DFT results

r2SCAN+U gives BaNiCr2O8 (R-3, no. 148) an in-plane electron effective mass m*ab of 9.7 m₀ and a conduction-band effective mass along c of 7.5 m₀.

r2SCAN+rVV10 predicts that C9H15CoNO7P2 (Cc, no. 9) has a conduction-band effective mass along c of 13 m₀.

r2SCAN gives Mg2PaN3 (Immm, no. 71) a conduction-band effective mass along a of 1.2 m₀, an electron effective mass along b of 3.0 m₀ and a conduction-band effective mass along c of 3.3 m₀.

r2SCAN predicts that AgNbMoO6 (P-31c, no. 163) has an in-plane electron effective mass m*ab of 1.4 m₀ and a conduction-band effective mass along c of 3.9 m₀.

r2SCAN gives TlTiWO5F (Ima2) a conduction-band effective mass along a of 1.8 m₀, a conduction-band effective mass along c of 2.4 m₀ and an electron effective mass along b of 2.5 m₀.

r2SCAN+rVV10 gives NaPuCl6 (P-31m, no. 162) an in-plane electron effective mass m*ab of 16 m₀.

r2SCAN+rVV10 predicts that PbBi2Po2S2 (R-3m) has an in-plane electron effective mass m*ab of 0.082 m₀ and a conduction-band effective mass along c of 0.11 m₀.

r2SCAN+rVV10 gives Ba2LaAlSe5 (Cmc2_1, no. 36) a conduction-band effective mass along a of 0.25 m₀, a conduction-band effective mass along c of 0.61 m₀ and an electron effective mass along b of 2.1 m₀.

r2SCAN predicts that CdTcO4 (C2/c, no. 15) has an electron effective mass me* at 6° from c of 2.9 m₀, an electron mass in a direction 6° away from the perpendicular to the b–c plane of 13 m₀ and an electron effective mass along b of 19 m₀.

r2SCAN+U gives LiAc4Ti3O12 (P-1, no. 2) an effective electron mass at 2° to the [1−10] direction of 2.2 m₀, an effective electron mass at 3° to the [110] direction of 2.4 m₀ and a me* at 3° from the ab-plane normal of 3.4 m₀.

r2SCAN+rVV10 gives GaZrBr5 (C2/c, no. 15) a conduction-band effective mass along c of 0.50 m₀, an electron effective mass along b of 3.4 m₀ and a me* (⊥ bc) of 15 m₀.

r2SCAN predicts that RbGe2N3 (Cmc2_1, no. 36) has a conduction-band effective mass along c of 0.22 m₀, an electron effective mass along b of 0.22 m₀ and a conduction-band effective mass along a of 0.25 m₀.

r2SCAN+rVV10 predicts that C16H12CdCl2N4O2 (C2/c, no. 15) has an electron effective mass along b of 2.6 m₀ and a me* at 3° from the ab-plane normal of 20 m₀.

r2SCAN predicts that KSn2(PO4)3 (R-3, no. 148) has an in-plane electron effective mass m*ab of 0.57 m₀ and a conduction-band effective mass along c of 0.51 m₀.

r2SCAN+U predicts that Ca2CoSi2O7 (P-421m) has an in-plane electron effective mass m*ab of 0.48 m₀ and a conduction-band effective mass along c of 0.55 m₀.

r2SCAN+rVV10 predicts that K2ThBr2Cl4 (I4/mmm, no. 139) has an in-plane electron effective mass m*ab of 9.1 m₀ and a conduction-band effective mass along c of 8.9 m₀.

r2SCAN+U predicts that K2RaMnV2O8 (P-3m1, no. 164) has an in-plane electron effective mass m*ab of 3.1 m₀ and a conduction-band effective mass along c of 5.4 m₀.

r2SCAN predicts that K2PtF6 (P-3m1, no. 164) has an in-plane electron effective mass m*ab of 2.8 m₀.

r2SCAN predicts that Sn2O(SO4) (P-421c) has an in-plane electron effective mass m*ab of 2.4 m₀ and a conduction-band effective mass along c of 12 m₀.

r2SCAN+rVV10 gives Sr3TeSe2 (P-3m1, no. 164) an in-plane electron effective mass m*ab of 0.38 m₀ and a conduction-band effective mass along c of 0.39 m₀.

r2SCAN gives Dy2Hf2Mo7O28 (C2/c, no. 15) an electron effective mass me* at 10° from c of 2.6 m₀, an electron mass in a direction 10° away from the perpendicular to the b–c plane of 4.8 m₀ and an electron effective mass along b of 8.5 m₀.

r2SCAN+rVV10 gives Sr3EuCl8 (I4/mmm, no. 139) an in-plane electron effective mass m*ab of 0.77 m₀ and a conduction-band effective mass along c of 0.83 m₀.

r2SCAN+rVV10 predicts that C14H20ClIrN2S (P-1, no. 2) has an effective electron mass at 2° to the [110] direction of 27 m₀.

r2SCAN+rVV10 predicts that RbKSiSeS2 (C2/m, no. 12) has an effective electron mass at 21° to the [101] direction of 0.64 m₀, an electron effective mass along b of 0.70 m₀ and a [10−1]-direction electron mass of 2.6 m₀.